Simulation summary

- Si42C10O64 model of amorphous silicon oxycarbide containing 9 at.% carbon and no hydrogen, reaction Si-O + HBr → Si-Br + H-O of one molecule with one Si-O bond, at one 1.67 Å Si–O bond picked for a low product, with the attacked Si bonded to 4 O, and the leaving O to 2 Si at 133° to the bond, with the molecule next to it before reaction: r²SCAN+rVV10 (remark: the glass is a bond-switching model) Bader charge of the attacked Si 3.26 e, Bader charge of the leaving O -1.61 e, Bader charge of the molecule's Br -0.30 e, Bader charge of the transferred H 0.28 e
- fluorosilicate glass (SiOF) with 7% F (modelled as Si36F8O68), reaction Si-O + H2S → Si-SH + H-O of one molecule with one Si-O bond, at one 1.63 Å bond picked for a low transition state, with the attacked Si bonded to 4 O, and the leaving O to 2 Si at an angle of 132° to the bond, before the molecule comes: r²SCAN+rVV10 (remark: the glass is a bond-switching model) Bader charge of the attacked Si 3.28 e, Bader charge of the leaving O -1.62 e
- La2Si2O7 in the amorphous state, reaction Si-O + HBr → Si-Br + H-O of one molecule with one Si-O bond, in the product for a single 1.7 Å bond picked because its product lies low, with 4 O on the attacked Si and 2 Si on the leaving O at 140° to the bond: r²SCAN+rVV10 (remark: a learned potential made the glass; other bonds change too; the molecule splits at another bond first) Bader charge of the attacked Si 3.07 e, Bader charge of the leaving O -1.53 e, Bader charge of the molecule's Br -0.71 e, Bader charge of the transferred H 0.68 e
- Si52N56H16 supercell representing Si-rich amorphous SiN:H with 13 at% H, reaction Si-N + HCl → Si-Cl + H-N of one molecule with one Si-N bond, at one 1.76 Å bond picked for a low product, with the attacked Si bonded to 1 H, 2 N and 1 Si, and the leaving N to 3 Si at angles of 119° and 125° to the bond, with the molecule beside it, before it reacts: r²SCAN+rVV10 (remark: the glass is a bond-switching model) Bader charge of the attacked Si 2.27 e, Bader charge of the leaving N -2.29 e, Bader charge of the molecule's Cl -0.39 e, Bader charge of the transferred H 0.34 e
- low-k organosilicate glass (SiCOH) with a 1:3 CH3:Si ratio (Si30C10O55H30 supercell), reaction Si-CH3 + H2S → Si-SH + CH4 of one molecule with one Si-CH3 bond, bare network before the molecule enters, at one typical 1.84 Å bond between the target Si center with 3 O and 1 C ligands and a leaving C connected to 3 H and 1 Si at 110, 111 and 111 degrees to that bond: r²SCAN+rVV10 (remark: the glass is a bond-switching model) Bader charge of the attacked Si 3.15 e, Bader charge of the leaving C -0.76 e
- ZrSiO4 in the amorphous state, reaction Si-O + H2 → Si-H + H-O of one molecule with one Si-O bond, molecule-free reference, representative r(Si–O) = 1.65 Å, attacked Si bonded to 4 O, leaving O to 1 Si and 2 Zr at 98° and 139° to the bond: r²SCAN+rVV10 (remark: a learned potential made the glass) Bader charge of the attacked Si 3.22 e, Bader charge of the leaving O -1.50 e
- Hf2Si2O5N2 in the amorphous state, reaction Si-N + HCl → Si-Cl + H-N of one molecule with one Si-N bond, at one 1.78 Å bond picked for a low product and as typical, with the attacked Si bonded to 3 O and 1 N, and the leaving N to 3 Si at angles of 116° and 120° to the bond, before the molecule comes: r²SCAN+rVV10 (remark: a learned potential made the glass) Bader charge of the attacked Si 3.21 e, Bader charge of the leaving N -2.30 e
- BPSG (Si28B6P4O75 model, Si:B:P = 14:3:2), reaction Si-O + H2S → Si-SH + H-O of one molecule with one Si-O bond, at one 1.66 Å bond picked for a low transition state, with the attacked Si bonded to 4 O, and the leaving O to 1 P and 1 Si at an angle of 123° to the bond, with the molecule beside it, before it reacts: r²SCAN+rVV10 (remark: the glass is a bond-switching model; other bonds change too) Bader charge of the attacked Si 3.27 e, Bader charge of the leaving O -1.60 e, Bader charge of the molecule's S -0.02 e, Bader charge of the transferred H -0.05 e